DFT results

Compound, System, Method, Remark, Result
self-trapped-hole peroxide state (q = +2) in a-In-Ga-Zn-O with In:Ga:Zn = 1:4:1, "on atoms within a few Å of an O site at the top of the valence band, originally bonded to Ga at 1.86 Å, Zn at 2.01 Å, Zn at 2.03 Å, Zn at 2.19 Å, Fermi level at the conduction band minimum, against the perfect film", DD-PBE0, "a learned potential made the glass; not checked against measurements, and a related check on crystals missed; one site in one model", "E_form, charge state +2 5.06 eV"
cyclo-C(CH2CH3)CH2CH2CHCH_ads at the Ir(211) surface, -, RPBE//rev-vdW-DF2, the same calculation in rev-vdW-DF2 missed its lab check, reaction energy of formation from gaseous CH4 and gaseous H2 6.06 eV
vacant O site near the boundary between non-crystalline Al2O3 and non-crystalline InGaZnO4, "a-Al2O3 side, 1.4 Å from interface 2, site with 3 Al nearest neighbors, Fermi level at the valence band maximum of a-InGaZnO4, O2 molecule reference", HSE06 hybrid DFT, one site in one model; not checked against measurements, E_form(q = +1) 3.98 eV; E_form(q = 0) 6.59 eV
H atom in an interstitial position near the boundary between nitrided SiO2 and 4H-SiC polar faces, "4.9 Å into the 4H-SiC from interface 1, the Si face, (0001), of 4H-SiC against nitrided SiO2, bonded to 1 C + 1 Si at charge +1, bonded to 2 Si at charge -1, Fermi level at the VBM of 4H-SiC, against H2 molecules", HISS, one site in one model; its depth differs with its charge; not checked against measurements, E_form(q = -1) 4.60 eV
CH3N(CH3)CH2CHN(CH2)CH2 adsorbed on Si-terminated NiSi2(111), -, optB88-vdW//rev-vdW-DF2, the same calculation in rev-vdW-DF2 missed its lab check, "energy of formation from CH4(g), NH3(g) and H2(g) 5.06 eV"
CH3NC(CH3)N adsorbed on Al-terminated RuAl(100), -, optB88-vdW//rev-vdW-DF2, the same calculation in rev-vdW-DF2 missed its lab check; the program warned about an electronic state, "energy of formation from CH4(g), NH3(g) and H2(g) 1.59 eV"
Cu(CH3C(O)CHC(CH2)O)(acac) adsorbed on Al-terminated θ-CuAl2(001), acac: acetylacetonate, rev-vdW-DF2, this method missed its lab check; the surface itself rearranges; a bond is so stretched that an adsorbate may be little more than its pieces, "E_form using solid Cu and CH4, H2O and H2 gases as references 6.80 eV"
Al(CH3)Cl adsorbed on W(110), -, r2SCAN+rVV10//rev-vdW-DF2, "the same calculation in rev-vdW-DF2 missed its lab check; a bond is so stretched that an adsorbate may be little more than its pieces; some starts fell apart, so it may be short-lived", "E_form using solid Al and CH4, HCl and H2 gases as references -2.67 eV"
Sc(CH3CH(CH2)CH3)Cl2 on the mixed Al/Sc termination of Al3Sc(111), -, r2SCAN+rVV10//rev-vdW-DF2, the same calculation in rev-vdW-DF2 missed its lab check, "E_form using solid Sc and CH4, HCl and H2 gases as references -3.00 eV"
cyclo[CH(SiI)CHCHCHCH] adsorbate on tetragonal MoSi2(112) with Si termination, -, r2SCAN+rVV10//rev-vdW-DF2, the same calculation in rev-vdW-DF2 missed its lab check, "E_form using HI, SiH4, CH4 and H2 gases as references 3.91 eV"
CH3CHOH adsorbed on the Rh(111) surface precovered with 9.9 × 10^14 CO/cm², slab area 1.01 × 10⁻¹⁴ cm² per cell, optB88-vdW//rev-vdW-DF2, "the same calculation in rev-vdW-DF2 missed its lab check on clean surfaces; includes a transfer of charge that depends on the cell, and is probably overstated", "energy of formation from CH4(g), H2O(g) and H2(g) 1.16 eV"
SiH2I(ads) on CoSi2(111) with Si termination, -, RPBE//rev-vdW-DF2, the same calculation in rev-vdW-DF2 missed its lab check, "energy of formation from SiH4(g), HI(g) and H2(g) -1.09 eV"